Simulation summary

1. AuBO$_2$ in I-42d: PBEsol density of states N(E) averaged over approximately E$_F$ ± 0.2 eV 0.430 states/eV per atom, Voigt–Reuss–Hill shear modulus 45.09 GPa, isotropic Young's modulus in the Voigt–Reuss–Hill (VRH) scheme 126.8 GPa, elastic constant C$_{11}$ 329.3 GPa, elastic constant C$_{12}$ 173.0 GPa, elastic constant C$_{13}$ 177.2 GPa
2. AlB2-type ZrB$_2$, uniaxially strained by -2.4% along [1-100]: LAK density of states N(E) averaged over approximately E$_F$ ± 0.2 eV 0.092 states/eV per atom, E$_{strained}$ − E$_{unstrained}$ 11.01 meV atom⁻¹, uniaxial tensile stress (negative in compression) -14.20 GPa
3. Ti3MoC4 in R-3m: PBEsol density of states N(E) averaged over approximately E$_F$ ± 0.2 eV 0.291 states/eV per atom, Voigt–Reuss–Hill shear modulus 206.9 GPa, isotropic Young's modulus in the Voigt–Reuss–Hill (VRH) scheme 502.1 GPa, elastic constant C$_{11}$ 566.7 GPa, elastic constant C$_{12}$ 141.7 GPa, elastic constant C$_{13}$ 169.6 GPa
4. La$_2$PtCuC in P4/mmm: vdW-DF density of states N(E) averaged over approximately E$_F$ ± 0.2 eV 0.793 states/eV per atom